First-principles data

According to a mean-field microkinetic model on rev-vdW-DF2 (worse than guessing on published processes), thermal ALD of RuAl on Al-terminated RuAl(100) from Ru(EtCp)2, then AlH(CH3)2 (doses: 10 Pa for 2 s then 100 Pa for 10 s, with 5 s purges) (remark: this model missed its lab check; depends on steps whose barriers are unknown; the model has no sink for the precursor's carbon, so any that stays limits growth; no growth of RuAl, with solid C favoured; that may be false, as this functional puts deposition too far uphill; not yet steady) has a net per-cycle Al growth at 200 °C of 0.13 atoms/nm² and a net per-cycle Ru growth at 200 °C of 0.00 atoms/nm².
At the a mean-field microkinetic model on RPBE//rev-vdW-DF2 (worse than guessing on published processes) level, thermal ALD of Al3Sc on Al/Sc-terminated Al3Sc(111) from Sc(N(CH3)2)3, then Al(CH3)3 (doses: 10 Pa for 2 s then 100 Pa for 10 s, with 5 s purges) (remark: this model missed its lab check; growth from the precursor alone may be false; the model has no sink for the precursor's carbon, so any that stays limits growth; saturation is unsure, as dense layers rebuild the surface; no growth of Al3Sc, with solid C favoured; that may be false, as this functional puts deposition too far uphill) shows a net per-cycle Al growth at 200 °C of 0.00 atoms/nm² and a net per-cycle Sc growth at 200 °C of 0.00 atoms/nm².
According to a mean-field microkinetic model on RPBE//rev-vdW-DF2 (worse than guessing on published processes), thermal ALD of TiAl on Al-terminated γ-TiAl(110) using Ti(CH3)Cl3 followed by Al(CH3)3 (doses: 10 Pa for 2 s then 100 Pa for 10 s, with 5 s purges) (remark: this model missed its lab check; growth from the precursor alone may be false; the model has no sink for the precursor's carbon, so any that stays limits growth; saturation is unsure, as dense layers rebuild the surface; no growth of TiAl, with solid C favoured; that may be false, as this functional puts deposition too far uphill; the co-reactant alone keeps depositing its own metal; the precursor alone deposits more if its residues can form a compound; not yet steady) has a net per-cycle Al growth at 300 °C of 0.14 atoms/nm² and a net per-cycle Ti growth at 300 °C of 0.012 atoms/nm².